Relaxed structures from a DFT study of interstitial O in amorphous In2O3

They can include metastable forms and reference structures, such as a clean host or a free molecule. Learned potentials proposed many of the starting structures, and made any amorphous part.

A periodic cell (72 In and 109 O atoms, charge -1, net moment 1 μB), relaxed in r2SCAN:
181
Lattice="13.5484 0 0 0 13.5484 0 0 0 13.5484" pbc="T T T"
In 0.549 2.718 0.157
O 5.358 4.82 0.159
In 9.443 6.338 0.202
O 10.885 10.9 0.23
In 3.811 11.346 0.356
In 12.868 6.684 0.609
In 11.178 3.69 0.742
O 0.664 11.432 0.82
O 9.885 8.251 0.874
O 1.149 0.941 1.048
O 12.82 8.771 0.997
O 2.732 9.573 1.119
In 12.275 12.113 1.193
O 3.005 6.388 1.258
In 4.338 8.105 1.291
O 5.631 10.988 1.269
In 9.173 10.247 1.384
O 11.181 5.713 1.459
O 4.446 2.347 1.58
In 3.672 4.383 1.647
O 8.208 12.366 1.632
In 9.317 0.582 1.678
In 3.094 0.728 1.814
O 7.124 3.082 1.781
In 6.636 5.226 1.806
O 6.247 7.328 1.785
O 12.907 3.13 1.953
O 8.655 5.452 2.019
O 10.192 2.51 2.091
O 0.421 6.106 2.237
O 3.034 12.182 2.252
O 11.254 13.516 2.358
In 1.565 10.789 2.707
In 12.21 9.206 2.965
O 7.752 9.99 3.032
In 6.559 11.819 2.984
O 5.318 13.505 3.039
In 6.074 1.879 3.133
O 2.245 3.854 3.086
In 1.84 7.218 3.146
O 12.977 11.246 3.132
O 5.117 4.859 3.176
O 10.418 10.224 3.2
In 10.138 6.353 3.279
In 11.945 1.78 3.369
In 0.288 4.45 3.426
O 3.647 8.132 3.356
O 8.147 1.21 3.464
In 8.888 3.313 3.526
In 6.982 8.139 3.49
O 0.73 8.969 3.622
O 2.75 0.864 3.917
O 11.758 7.436 3.967
In 3.747 12.59 4.3
O 10.289 4.661 4.435
O 8.688 7.389 4.355
O 5.199 10.882 4.368
O 13.128 0.529 4.575
In 3.079 2.808 4.647
O 12.899 3.216 4.741
In 9.049 10.625 4.722
O 2.498 10.842 4.688
In 12.151 12.304 4.728
O 5.098 2.412 4.882
O 7.412 3.913 4.882
O 0.992 6.189 4.932
O 7.588 12.245 4.88
O 10.323 1.939 4.959
O 5.803 7.462 5.066
In 4.28 9.091 5.094
In 5.714 5.268 5.155
In 8.915 0.373 5.331
O 10.238 12.236 5.438
In 1.023 9.675 5.646
In 12.532 6.896 5.789
In 11.262 3.631 5.994
O 3.835 4.677 5.963
O 7.901 9.622 6.134
O 13.519 11.426 6.058
O 1.783 2.718 6.242
In 6.102 11.401 6.224
In 0.165 1.426 6.325
O 2.581 8.361 6.31
O 4.642 13.042 6.298
In 2.57 6.262 6.379
In 8.34 7.485 6.4
O 13.001 8.708 6.605
In 5.58 1.54 6.666
O 7.63 1.221 6.797
In 7.895 3.708 6.915
O 7.087 5.757 6.891
O 10.412 7.403 6.99
O 4.956 9.774 6.979
O 12.286 5.295 7.065
O 12.312 13.179 7.286
O 12.444 2.583 7.566
O 9.821 3.864 7.594
O 6.127 3.282 7.83
O 1.313 0.312 7.859
In 2.902 3.347 7.868
O 4.036 1.609 8.032
O 1.756 5.233 7.96
In 0.439 11.901 8.026
O 7.054 11.906 7.986
In 3.345 13.193 7.969
In 11.499 9.059 8.095
O 4.143 6.881 8.224
O 9.902 10.441 8.21
O 2.411 11.136 8.184
O 9.76 0.47 8.253
In 3.445 8.991 8.274
In 7.846 10.009 8.295
O 7.789 7.917 8.408
In 10.727 5.913 8.528
In 13.512 4.351 8.644
In 10.823 12.284 8.556
In 6.173 6.448 8.719
In 7.774 0.111 8.811
In 10.751 2.301 8.948
O 12.473 10.796 8.954
O 12.038 7.473 9.294
O 1.342 2.889 9.415
O 1.804 8.074 9.508
O 3.742 4.051 9.654
O 11.674 4.276 9.704
In 2.702 6.154 9.703
In 0.616 1 9.861
In 5.659 3.078 9.892
O 9.235 6.005 9.929
O 6.413 1.122 10.037
O 4.138 9.829 10.022
O 3.604 13.122 10.04
O 12.103 1.062 10.055
O 0.784 12.427 10.239
O 6.495 4.959 10.26
O 9.313 2.517 10.441
O 7.53 9.911 10.379
In 2.736 11.272 10.369
O 0.561 5.548 10.503
O 6.179 7.591 10.537
In 0.034 7.685 10.685
In 8.38 7.803 10.661
O 10.778 12.241 10.749
O 8.132 12.832 10.798
In 12.654 11.468 11.06
In 8.545 4.466 11.173
O 9.98 9.097 11.221
In 2.716 3.084 11.281
In 9.103 11.039 11.332
In 5.659 9.541 11.368
In 4.905 0.141 11.547
In 12.172 4.889 11.617
O 3.543 5.872 11.581
In 8.111 1.207 11.685
O 4.593 2.283 11.706
O 1.354 1.498 11.801
O 13.064 9.6 11.763
In 11.348 0.804 11.974
In 5.617 6.265 12.091
O 5.242 11.538 12.118
O 7.341 3.095 12.172
O 11.861 6.959 12.277
O 2.208 11.117 12.337
O 7.891 6.372 12.36
O 10.206 4.644 12.625
O 12.176 2.621 12.727
O 1.02 7.583 12.682
O 12.768 12.953 12.706
O 5.008 8.222 12.885
In 11.246 8.968 12.882
O 6.468 0.537 13.032
In 2.025 5.824 12.976
In 1.372 13.149 12.959
O 9.633 0.771 13.132
O 8.114 10.489 13.087
O -0.001 4.856 13.229
O 2.437 3.744 13.336
In 1.036 9.574 13.337
O 3.498 13.409 13.318
In 5.845 2.663 13.508
In 6.858 12.055 13.468

A periodic cell (72 In and 109 O atoms, charge -1, net moment 1 μB), relaxed in HSE06:
181
Lattice="13.5484 0 0 0 13.5484 0 0 0 13.5484" pbc="T T T"
O 5.363 4.815 0.14
In 0.542 2.732 0.161
In 9.443 6.348 0.205
O 10.915 10.881 0.271
In 3.808 11.351 0.354
In 12.868 6.673 0.625
In 11.172 3.696 0.764
O 9.876 8.261 0.84
O 0.665 11.418 0.832
O 1.172 0.964 1.025
O 12.83 8.747 1.009
O 2.745 9.581 1.095
O 2.993 6.359 1.236
In 12.288 12.109 1.204
In 4.311 8.069 1.281
O 5.624 11.035 1.269
In 9.184 10.251 1.384
O 11.176 5.712 1.471
O 4.428 2.34 1.552
In 3.679 4.377 1.638
In 9.321 0.601 1.662
O 7.097 3.048 1.721
O 8.211 12.39 1.651
In 3.093 0.724 1.811
In 6.645 5.195 1.782
O 6.206 7.296 1.798
O 12.908 3.127 1.969
O 8.638 5.507 2.003
O 10.175 2.533 2.114
O 3.023 12.188 2.245
O 11.274 0.016 2.292
O 0.413 6.089 2.256
In 1.563 10.787 2.704
In 12.201 9.196 2.96
O 7.749 9.974 3.014
In 6.558 11.809 2.99
O 5.329 13.499 3.046
In 6.068 1.872 3.097
O 2.269 3.854 3.096
O 12.961 11.247 3.139
O 5.144 4.821 3.153
In 1.802 7.217 3.165
O 10.403 10.173 3.2
In 10.131 6.329 3.293
O 3.597 8.129 3.338
In 11.94 1.776 3.374
In 0.312 4.424 3.429
O 8.14 1.215 3.466
In 7.005 8.114 3.458
In 8.929 3.256 3.638
O 0.71 8.975 3.623
O 2.769 0.868 3.91
O 11.739 7.431 3.979
In 3.749 12.584 4.287
O 8.671 7.347 4.368
O 5.192 10.877 4.367
O 10.297 4.66 4.466
O 13.091 0.538 4.62
In 3.115 2.804 4.645
O 12.889 3.218 4.745
In 9.044 10.617 4.705
O 2.476 10.85 4.666
In 12.181 12.285 4.759
O 5.123 2.397 4.862
O 7.43 3.944 4.914
O 0.985 6.183 4.942
O 7.58 12.205 4.877
O 10.302 1.943 4.964
O 5.779 7.472 5
In 5.715 5.305 5.118
In 4.267 9.085 5.064
In 8.896 0.343 5.308
O 10.238 12.247 5.351
In 1.02 9.677 5.64
In 12.529 6.893 5.789
O 3.86 4.716 5.939
In 11.269 3.634 6.02
O 7.959 9.607 6.146
O 13.473 11.378 6.105
O 1.807 2.748 6.224
In 6.077 11.394 6.228
In 0.185 1.485 6.313
O 2.576 8.351 6.3
O 4.624 13.022 6.291
In 2.563 6.254 6.376
In 8.371 7.498 6.413
In 5.603 1.539 6.646
O 13.013 8.685 6.609
O 7.604 1.087 6.787
In 7.889 3.812 6.947
O 7.061 5.804 6.89
O 4.928 9.761 6.947
O 10.421 7.407 7.02
O 12.293 5.306 7.083
O 12.253 13.178 7.334
O 12.435 2.582 7.572
O 9.819 3.866 7.596
O 1.28 0.318 7.839
O 4.018 1.607 7.944
O 6.195 3.218 7.862
In 2.889 3.331 7.891
In 3.326 13.205 7.948
O 1.78 5.223 7.968
In 0.438 11.901 8.033
O 7.042 11.861 7.984
In 11.534 9.077 8.093
O 4.149 6.897 8.249
O 9.928 10.445 8.235
O 2.406 11.158 8.194
O 9.758 0.465 8.318
In 3.442 8.994 8.265
In 7.883 10.007 8.301
O 7.793 7.925 8.415
In 10.755 5.945 8.559
In 13.519 4.371 8.664
In 6.17 6.489 8.729
In 10.802 12.285 8.657
In 7.751 0.082 8.782
In 10.736 2.308 8.966
O 12.482 10.812 8.973
O 12.047 7.509 9.316
O 1.321 2.882 9.399
O 1.807 8.066 9.495
O 3.748 3.998 9.676
O 11.69 4.298 9.719
In 2.711 6.161 9.7
In 0.581 1.008 9.852
In 5.701 3.083 9.931
O 9.256 6.018 9.944
O 6.411 1.104 10.021
O 4.12 9.828 10.02
O 3.636 13.118 10.009
O 12.081 1.078 10.09
O 6.498 4.986 10.228
O 0.78 12.448 10.223
O 9.313 2.56 10.449
O 7.528 9.912 10.384
In 2.75 11.294 10.365
O 0.565 5.565 10.5
O 6.196 7.604 10.555
In 0.058 7.694 10.686
In 8.383 7.804 10.672
O 10.801 12.202 10.808
O 8.179 12.841 10.756
In 12.69 11.467 11.077
In 8.544 4.484 11.18
In 2.724 3.038 11.284
O 9.955 9.095 11.257
In 9.088 11.035 11.338
In 5.645 9.544 11.356
In 4.922 0.126 11.529
In 8.119 1.209 11.642
In 12.158 4.923 11.629
O 3.55 5.905 11.566
O 4.592 2.25 11.708
O 1.348 1.486 11.777
O 13.068 9.601 11.776
In 11.368 0.803 12.017
O 7.277 3.088 12.073
In 5.617 6.282 12.095
O 5.248 11.532 12.12
O 11.871 6.965 12.297
O 2.185 11.133 12.32
O 7.898 6.358 12.359
O 10.209 4.651 12.643
O 1.032 7.588 12.676
O 12.788 12.95 12.716
O 12.173 2.611 12.777
In 2.027 5.824 12.949
O 5.024 8.229 12.893
In 11.253 8.969 12.885
O 6.487 0.53 12.996
In 1.382 13.161 12.959
O 9.624 0.805 13.116
O 8.136 10.547 13.108
O 13.54 4.864 13.223
O 2.417 3.749 13.301
In 1.039 9.573 13.339
O 3.498 13.396 13.309
In 5.845 2.653 13.484
In 6.854 12.073 13.489

A periodic cell (72 In and 108 O atoms), relaxed in r2SCAN:
180
Lattice="13.5484 0 0 0 13.5484 0 0 0 13.5484" pbc="T T T"
In 0.472 2.764 0.094
O 5.32 4.78 0.111
In 9.486 6.471 0.235
O 10.89 10.96 0.314
In 3.776 11.368 0.294
In 12.787 6.676 0.68
O 0.656 11.526 0.681
In 11.098 3.647 0.87
O 1.04 0.961 0.969
O 9.894 8.387 1.027
O 12.814 8.787 0.999
O 2.643 9.62 1.124
In 12.294 12.256 1.127
O 2.931 6.424 1.152
O 5.595 11 1.246
In 4.24 8.176 1.33
In 9.155 10.382 1.357
O 4.378 2.337 1.518
O 7.122 2.971 1.564
In 3.634 4.434 1.564
O 11.093 5.661 1.581
O 6.101 7.225 1.554
O 8.164 12.403 1.641
In 9.235 0.651 1.739
In 2.974 0.77 1.743
In 6.669 5.087 1.716
O 12.88 3.1 1.986
O 8.456 6.005 2.163
O 0.391 6.062 2.235
O 3.038 12.244 2.167
O 10.131 2.549 2.298
O 11.186 13.526 2.394
In 1.546 10.873 2.655
In 6.066 1.84 3.014
O 2.256 3.875 3.032
In 12.215 9.254 2.963
O 7.856 9.91 2.981
O 13.018 11.311 2.982
In 6.57 11.714 2.994
O 5.174 4.716 3.102
In 1.776 7.239 3.115
In 7.33 7.865 3.085
O 5.391 13.444 3.095
In 11.927 1.724 3.429
In 0.302 4.41 3.436
In 10.214 6.341 3.396
O 3.615 8.08 3.371
O 8.112 1.189 3.587
O 0.729 9.01 3.599
O 10.636 10.507 3.59
O 2.73 0.905 3.869
In 8.973 3.148 3.965
O 11.862 7.455 3.978
In 3.748 12.598 4.235
O 8.961 7.681 4.396
O 5.192 10.809 4.368
In 3.155 2.845 4.571
O 10.329 4.685 4.6
O 2.349 11.063 4.63
In 11.987 12.108 4.629
O 6.066 7.351 4.725
O 12.9 0.421 4.758
O 5.159 2.414 4.79
O 12.896 3.167 4.767
In 9.034 10.438 4.84
O 0.988 6.155 4.905
O 7.686 12.112 4.876
In 4.588 8.874 5.032
O 10.303 1.896 5.139
O 7.489 3.915 5.14
In 5.78 5.212 5.07
In 8.913 0.264 5.498
In 1.085 9.705 5.599
In 12.595 6.866 5.815
O 3.888 4.737 5.902
O 10.293 12.193 5.936
O 13.301 11.277 6.043
In 11.305 3.628 6.133
In 0.263 1.588 6.185
O 1.854 2.865 6.176
O 2.708 8.379 6.195
O 7.834 9.518 6.209
In 6.104 11.378 6.213
In 2.573 6.285 6.316
O 4.635 12.97 6.253
In 8.384 7.449 6.38
In 5.562 1.478 6.568
O 13.184 8.603 6.714
O 7.011 5.877 6.84
O 7.533 1.006 6.881
O 5.139 9.618 6.948
O 10.477 7.317 7.012
O 12.381 5.272 7.148
In 7.777 3.93 7.303
O 12.47 2.517 7.581
O 1.088 0.245 7.716
O 5.918 3.209 7.735
O 9.816 3.879 7.742
O 3.89 1.557 7.806
In 3.092 3.456 7.794
In 0.427 11.8 7.905
In 3.246 13.176 7.854
O 1.87 5.279 7.958
In 11.549 9.003 8.045
O 7.101 11.797 7.98
O 2.404 11.117 8.055
O 9.763 0.436 8.233
O 4.218 6.922 8.202
In 3.514 9.017 8.167
O 9.826 10.192 8.246
In 7.745 9.86 8.32
In 10.572 12.11 8.31
O 7.932 7.769 8.514
In 10.804 5.892 8.598
In 6.204 6.483 8.736
In 7.719 0.027 8.821
In 0.11 4.412 8.751
O 12.325 10.941 8.769
In 10.796 2.237 8.962
O 1.458 2.863 9.336
O 12.111 7.496 9.357
O 7.141 4.714 9.544
O 1.94 8.201 9.477
O 3.867 4.123 9.669
In 2.853 6.226 9.707
In 0.621 0.984 9.773
O 11.825 4.277 9.78
In 5.756 3.104 9.911
O 4.248 9.955 9.855
O 3.495 13.136 9.938
O 12.131 1.006 10.038
O 6.356 1.09 9.979
O 0.747 12.369 10.128
O 9.627 6.02 10.284
In 2.705 11.241 10.281
O 7.494 9.823 10.397
O 0.853 5.647 10.529
O 6.18 7.452 10.626
In 0.197 7.776 10.575
O 10.632 12.199 10.577
O 9.563 2.379 10.675
In 8.422 7.743 10.731
O 8.018 12.808 10.826
In 12.53 11.565 10.956
In 2.678 3.074 11.197
In 8.566 4.453 11.203
O 9.934 9.098 11.321
In 5.625 9.597 11.319
In 9.043 11.024 11.297
In 4.836 0.123 11.449
O 4.518 2.246 11.632
O 3.615 6.048 11.633
In 8.053 1.185 11.688
O 1.28 1.51 11.728
In 11.85 4.942 11.721
O 12.993 9.676 11.683
O 7.109 3.116 11.849
In 11.216 0.955 11.918
O 5.216 11.59 12.077
O 2.229 11.062 12.251
O 7.844 6.345 12.437
In 5.561 6.524 12.418
O 11.452 6.909 12.588
O 0.859 7.623 12.629
O 12.65 13.033 12.61
O 12.073 2.678 12.78
O 10.008 4.548 12.824
In 1.915 5.852 12.814
O 4.891 8.473 12.904
In 11.247 9.046 12.93
In 1.308 13.171 12.856
O 6.403 0.568 12.987
O 8.083 10.556 13.08
O 9.548 0.835 13.196
O 2.349 3.786 13.232
O 13.419 4.922 13.158
O 3.418 13.427 13.226
In 0.982 9.626 13.28
In 5.74 2.632 13.402
In 6.805 12.101 13.459

A periodic cell (72 In and 109 O atoms, charge -2), relaxed in r2SCAN:
181
Lattice="13.5484 0 0 0 13.5484 0 0 0 13.5484" pbc="T T T"
In 0.543 2.696 0.159
O 5.345 4.823 0.161
In 9.438 6.329 0.198
O 10.898 10.905 0.232
In 3.821 11.328 0.359
In 12.853 6.685 0.611
In 11.18 3.681 0.741
O 9.87 8.248 0.837
O 0.65 11.408 0.854
O 12.811 8.767 1.005
O 1.157 0.921 1.052
O 2.74 9.552 1.133
O 3.008 6.37 1.244
In 4.337 8.084 1.286
O 5.651 11.006 1.258
In 12.271 12.109 1.253
In 9.174 10.246 1.358
O 11.176 5.704 1.468
O 4.434 2.34 1.583
O 8.221 12.386 1.605
In 9.304 0.623 1.657
In 3.657 4.368 1.665
In 3.101 0.705 1.816
O 7.106 3.088 1.784
In 6.626 5.23 1.802
O 6.256 7.335 1.772
O 12.909 3.115 1.944
O 8.641 5.473 2.02
O 10.17 2.551 2.107
O 0.445 6.084 2.2
O 3.042 12.163 2.241
O 11.255 0.055 2.25
In 1.553 10.799 2.732
In 12.221 9.235 2.982
O 7.762 10.004 3.007
In 6.593 11.843 2.967
O 5.322 13.505 3.034
In 6.064 1.889 3.144
O 2.233 3.83 3.106
In 1.848 7.202 3.123
O 5.109 4.873 3.172
O 10.402 10.186 3.156
O 12.961 11.28 3.219
In 10.125 6.365 3.276
In 11.944 1.764 3.38
In 0.272 4.453 3.412
O 3.682 8.046 3.364
O 8.139 1.214 3.46
In 6.983 8.16 3.472
In 8.879 3.317 3.556
O 0.74 8.948 3.586
O 2.743 0.797 3.919
O 11.768 7.429 3.934
O 8.702 7.445 4.343
In 3.777 12.535 4.291
O 5.283 10.863 4.351
O 10.205 4.713 4.496
O 13.125 0.558 4.612
O 2.64 10.702 4.618
In 3.006 2.732 4.669
O 12.832 3.267 4.708
In 9.078 10.632 4.695
O 5.043 2.394 4.874
O 7.362 3.884 4.882
O 0.969 6.203 4.916
O 7.619 12.254 4.87
O 10.3 1.965 4.966
In 12.285 12.291 5.015
O 5.844 7.469 5.071
In 4.284 9.101 5.064
In 5.688 5.268 5.158
In 8.933 0.369 5.326
O 10.268 12.231 5.409
In 1.089 9.576 5.618
In 12.479 6.918 5.786
In 11.246 3.663 6
O 3.814 4.651 5.96
O 0.303 11.381 5.991
O 7.924 9.655 6.133
In 6.136 11.384 6.218
O 1.705 2.678 6.26
O 2.614 8.306 6.324
O 4.652 13.017 6.292
In 2.541 6.22 6.357
In 8.308 7.499 6.383
In 0.075 1.352 6.453
In 5.573 1.532 6.648
O 12.951 8.744 6.558
O 7.621 1.217 6.777
In 7.887 3.704 6.91
O 7.081 5.755 6.89
O 10.386 7.433 6.991
O 4.95 9.773 6.961
O 12.268 5.331 7.071
O 12.365 13.168 7.255
O 12.418 2.655 7.592
O 9.803 3.893 7.597
O 6.119 3.275 7.818
O 1.347 0.317 7.928
In 2.848 3.301 7.874
O 4.032 1.593 8.018
O 1.743 5.217 7.959
In 0.437 11.903 7.974
O 7.046 11.909 7.996
In 3.363 13.162 7.978
In 11.498 9.091 8.1
O 4.157 6.877 8.248
O 9.935 10.515 8.227
O 2.429 11.132 8.22
O 9.733 0.511 8.271
In 3.461 8.989 8.276
In 7.898 10.034 8.293
O 7.78 7.941 8.394
In 10.707 5.942 8.526
In 10.902 12.382 8.521
In 13.487 4.363 8.649
In 6.183 6.458 8.722
In 7.767 0.117 8.811
In 10.735 2.326 8.959
O 12.515 10.787 8.962
O 12.03 7.494 9.291
O 1.31 2.892 9.441
O 1.801 8.064 9.498
O 3.721 4.031 9.638
O 11.645 4.311 9.712
In 2.7 6.144 9.692
In 0.605 0.987 9.889
In 5.638 3.077 9.87
O 9.21 6.028 9.923
O 6.406 1.131 10.038
O 4.127 9.811 10.043
O 12.091 1.102 10.082
O 3.624 13.107 10.05
O 6.473 4.958 10.262
O 0.798 12.43 10.295
O 9.253 2.561 10.403
O 7.541 9.921 10.372
In 2.727 11.267 10.383
O 0.55 5.556 10.502
O 6.191 7.596 10.544
In 0.035 7.692 10.678
In 8.381 7.825 10.669
O 10.796 12.269 10.737
O 8.124 12.846 10.811
In 12.659 11.458 11.055
In 8.526 4.483 11.169
O 9.995 9.114 11.204
In 2.706 3.088 11.288
In 9.122 11.06 11.305
In 5.666 9.544 11.367
In 4.9 0.145 11.556
In 12.163 4.896 11.62
O 3.53 5.846 11.576
In 8.102 1.235 11.671
O 4.588 2.291 11.706
O 1.355 1.498 11.82
O 13.071 9.594 11.77
In 11.358 0.774 11.997
In 5.606 6.26 12.085
O 5.249 11.534 12.115
O 7.345 3.115 12.203
O 11.848 6.962 12.279
O 7.884 6.374 12.359
O 2.214 11.097 12.361
O 10.2 4.641 12.625
O 12.171 2.608 12.733
O 1.015 7.577 12.685
O 12.773 12.93 12.727
O 5.002 8.216 12.878
In 11.248 8.976 12.879
O 6.463 0.549 13.029
In 2.009 5.812 12.976
In 1.368 13.13 12.96
O 9.618 0.81 13.112
O 8.127 10.5 13.061
O 13.534 4.852 13.226
O 2.425 3.737 13.348
O 3.499 13.396 13.315
In 1.033 9.563 13.36
In 6.872 12.066 13.445
In 5.835 2.669 13.511

A periodic cell (72 In and 109 O atoms, charge -2), relaxed in HSE06:
181
Lattice="13.5484 0 0 0 13.5484 0 0 0 13.5484" pbc="T T T"
O 5.352 4.82 0.142
In 0.535 2.7 0.156
In 9.444 6.343 0.197
O 10.931 10.89 0.282
In 3.82 11.329 0.357
In 12.849 6.674 0.623
In 11.174 3.684 0.756
O 9.864 8.262 0.805
O 0.651 11.395 0.864
O 1.177 0.934 1.027
O 12.822 8.745 1.016
O 2.751 9.557 1.106
O 2.994 6.341 1.226
In 4.309 8.051 1.274
O 5.647 11.046 1.259
In 12.287 12.111 1.266
In 9.187 10.252 1.363
O 11.171 5.7 1.48
In 9.312 0.632 1.648
O 4.419 2.332 1.554
O 8.222 12.408 1.629
O 7.079 3.066 1.749
In 3.661 4.359 1.659
In 3.099 0.696 1.808
In 6.632 5.211 1.779
O 6.214 7.314 1.785
O 12.91 3.108 1.947
O 8.623 5.535 1.996
O 10.152 2.567 2.123
O 11.274 0.087 2.216
O 0.434 6.075 2.216
O 3.033 12.162 2.237
In 1.551 10.794 2.727
In 12.211 9.226 2.976
O 7.76 9.988 2.994
In 6.591 11.83 2.975
O 5.332 13.497 3.039
In 6.049 1.88 3.114
O 2.249 3.824 3.118
O 5.127 4.849 3.146
In 1.813 7.201 3.138
O 10.39 10.144 3.168
O 12.949 11.279 3.225
In 10.113 6.338 3.291
O 3.628 8.055 3.343
In 11.937 1.769 3.387
In 0.29 4.428 3.401
In 7.001 8.139 3.447
O 8.127 1.216 3.465
In 8.899 3.26 3.645
O 0.721 8.953 3.589
O 2.756 0.794 3.903
O 11.741 7.427 3.948
In 3.78 12.533 4.28
O 8.679 7.4 4.358
O 5.269 10.862 4.354
O 10.188 4.704 4.521
O 13.092 0.574 4.648
O 2.617 10.709 4.605
In 3.014 2.714 4.674
O 12.8 3.291 4.69
In 9.072 10.629 4.686
O 5.047 2.376 4.853
O 7.364 3.913 4.912
O 0.96 6.201 4.923
O 7.612 12.215 4.867
O 10.279 1.961 4.975
O 5.805 7.478 5.006
In 4.267 9.097 5.039
In 12.29 12.291 5.025
In 5.677 5.305 5.118
In 8.912 0.342 5.312
O 10.268 12.242 5.349
In 1.086 9.572 5.612
In 12.48 6.915 5.783
O 3.827 4.689 5.93
In 11.247 3.667 6.017
O 0.269 11.352 6.014
O 7.97 9.644 6.144
In 6.113 11.377 6.225
O 1.705 2.669 6.253
O 2.604 8.294 6.317
O 4.636 12.999 6.286
In 2.526 6.21 6.353
In 8.341 7.519 6.398
In 0.068 1.353 6.481
In 5.597 1.541 6.626
O 12.963 8.723 6.561
O 7.59 1.08 6.774
In 7.884 3.825 6.933
O 7.055 5.813 6.888
O 4.919 9.764 6.932
O 10.396 7.438 7.018
O 12.272 5.342 7.083
O 12.366 13.161 7.284
O 12.404 2.661 7.597
O 9.802 3.903 7.596
O 6.186 3.227 7.836
O 1.343 0.323 7.937
O 4.028 1.595 7.946
In 2.815 3.266 7.899
O 1.761 5.199 7.963
In 0.442 11.906 7.98
O 7.04 11.867 7.995
In 3.363 13.172 7.968
In 11.532 9.107 8.1
O 9.971 10.527 8.229
O 2.428 11.155 8.23
O 9.737 0.512 8.318
O 4.165 6.893 8.279
In 3.459 8.99 8.271
In 7.942 10.038 8.3
O 7.789 7.955 8.402
In 10.732 5.971 8.553
In 10.913 12.396 8.565
In 13.488 4.378 8.664
In 6.183 6.499 8.734
In 7.754 0.092 8.785
In 10.722 2.332 8.974
O 12.539 10.789 8.973
O 12.038 7.526 9.312
O 1.282 2.886 9.435
O 1.806 8.052 9.484
O 3.718 3.976 9.653
O 11.658 4.333 9.724
In 2.706 6.144 9.686
In 0.577 0.989 9.893
In 5.666 3.081 9.886
O 9.227 6.041 9.935
O 6.414 1.126 10.024
O 4.111 9.811 10.041
O 3.663 13.1 10.03
O 12.076 1.12 10.113
O 6.473 4.976 10.236
O 0.799 12.445 10.293
O 9.262 2.598 10.414
O 7.544 9.922 10.377
In 2.741 11.288 10.381
O 0.549 5.575 10.494
O 6.21 7.607 10.561
In 0.06 7.704 10.675
In 8.389 7.829 10.68
O 10.82 12.24 10.757
O 8.163 12.86 10.772
In 12.685 11.455 11.06
In 8.526 4.499 11.177
O 9.977 9.121 11.234
In 2.719 3.048 11.296
In 9.115 11.068 11.301
In 5.655 9.547 11.353
In 4.92 0.133 11.546
In 8.111 1.238 11.638
In 12.15 4.935 11.626
O 3.532 5.868 11.561
O 4.595 2.267 11.707
O 1.357 1.487 11.803
O 13.074 9.596 11.78
In 11.372 0.77 12.029
O 7.313 3.109 12.143
In 5.605 6.273 12.085
O 5.26 11.525 12.12
O 11.85 6.971 12.303
O 2.201 11.108 12.349
O 7.895 6.367 12.355
O 10.207 4.651 12.639
O 1.024 7.581 12.676
O 12.787 12.925 12.731
O 12.166 2.591 12.777
O 5.016 8.219 12.882
In 11.255 8.983 12.883
O 6.48 0.541 13
In 2.009 5.812 12.952
In 1.375 13.133 12.956
O 9.613 0.821 13.102
O 8.163 10.564 13.078
O 13.524 4.86 13.215
O 2.403 3.741 13.318
O 3.5 13.381 13.307
In 1.036 9.562 13.359
In 5.84 2.664 13.493
In 6.87 12.08 13.467
